Calculated properties

crystal; space group; system; method; result
Ba5Ga2Al3Sn intermetallic; P-6m2; Cu_Ga center, substitution level 1/6; GGA-PBEsol; DOS near EF (about ±0.4 eV) 0.490 states/eV per atom
palladium gold bismuth antimonide Pd3AuBi2Sb6; R-3; (0001) face, 3.7 Å thick film; r²SCAN; surface energy per unit area 0.4 J/m²